DFT results

crystal & system & functional & remark & result \\
\hline
Si(100)-(2×1):H with H–Si–Si–H dimers & C atom (in C5H13O2Si; bonded to 3 H and C) of the adsorbed product of the step Si-H* + Si(nPr)(OMe)3 → Si-Si(nPr)(OMe)2* + MeOH, at a coverage of 0.85/nm² & PBEsol ΔSCF on r2SCAN+rVV10 geometries & not checked against measurements; the product may have lower forms & core-level C 1s binding-energy shift (relative to C bonded to 3 H and C in gaseous Si(nPr)(OMe)3) -0.85 eV \\
bare Ru(0001) surface & C atom (bonded to 2 H, C and Ru) of intact adsorbed RuCpEt(CO)2, at a coverage of 0.99/nm² & PBEsol ΔSCF on r2SCAN+rVV10 geometries & not checked against measurements; at best metastable, as a reacted form is lower & core-level C 1s binding-energy shift (relative to C bonded to 2 H, C and Ru in gaseous RuCpEt(CO)2, after adding the adsorbate-free surface's work function) -0.83 eV \\
beta-gallium oxide & C–H complex (C$_{O}$–H$_{i}$), charge +3, on the O site with 3 Ga at 1.84 to 1.94 Å, atom: C with 1 H at 1.09 Å, 2 O at 1.46 Å and 1 Ga at 2.00 Å, part of the defect & r2SCAN ΔSCF & such values missed their lab check; less sure, as charge may have moved towards the hole & core-level C 1s binding-energy shift (relative to interstitial C at charge +4) -4.24 eV; final-state (screening) part of the C 1s shift (relative to interstitial C at charge +4) -0.34 eV \\
amorphous Al2O3 with 7.2 OH per nm² & C atom (bonded to 2 H, N and C) of intact adsorbed HNEtMe, coverage 0.90 per nm² & HSE06 ΔSCF on r2SCAN+rVV10 geometries & not checked against measurements; one small patch, and a learned potential made the glass; the surface is metastable, as it has a lower form & core-level C 1s binding-energy shift (relative to C bonded to 2 H, N and C in gaseous HNEtMe) -0.04 eV \\
bare Mo(110) surface & C atom (in C6H18N3Ti; bonded to 3 H and N; C-N 1.44 Å) of the adsorbed product of the step Ti(NMe2)4 → Ti(NMe2)3* + NMe2*, at a coverage of 0.89/nm² & RPBE ΔSCF on r2SCAN+rVV10 geometries & not checked against measurements; the product may have lower forms; the hole is probably overscreened in this small cell & core-level C 1s binding-energy shift (relative to C bonded to 3 H and N in gaseous Ti(NMe2)4, after adding the adsorbate-free surface's work function) -0.72 eV \\
α-cristobalite SiO2(101) with 2.4 OSiMe3 and 2.4 OH per nm² & C atom (in C2HF3O2; bonded to 3 F and C) of reacted CF3COOH (turned into C3H4F3O2 (with CH3 from the slab, on Si)), coverage 0.61 per nm² & PBEsol ΔSCF on r2SCAN+rVV10 geometries & not checked against measurements; one of several forms of this termination; other products may be lower & core-level C 1s binding-energy shift (relative to C bonded to 3 F and C in gaseous CF3COOH) -2.03 eV \\
pristine RuAl(110) & C atom (in C5CrO5; bonded to O and Cr, and to 2 Ru of the surface) of reacted Cr(CO)6 (split into C5CrO5 (on Al and Ru) and CO (on Al and Ru)), at a coverage of 1.00/nm² & PBEsol ΔSCF on r2SCAN+rVV10 geometries & not checked against measurements; other products may be lower & core-level C 1s binding-energy shift (relative to C bonded to O and Cr in gaseous Cr(CO)6, after adding the adsorbate-free surface's work function) -3.35 eV \\
β-Si3N4(0001) with 6.0 NH2 and 6.0 NH per nm² & C atom (in C2H6Ga; bonded to 3 H and Ga; one of 2 alike) of the adsorbed product of the step N-H* + GaMe3 → N-GaMe2* + CH4, coverage 0.67 per nm² & r2SCAN ΔSCF on r2SCAN+rVV10 geometries & not checked against measurements; the product may have lower forms & core-level C 1s binding-energy shift (relative to C bonded to 3 H and Ga in gaseous GaMe3) -1.10 eV; initial-state part of the C 1s shift (relative to C bonded to 3 H and Ga in gaseous GaMe3) -0.19 eV; final-state (screening) part of the C 1s shift (relative to C bonded to 3 H and Ga in gaseous GaMe3) -0.91 eV \\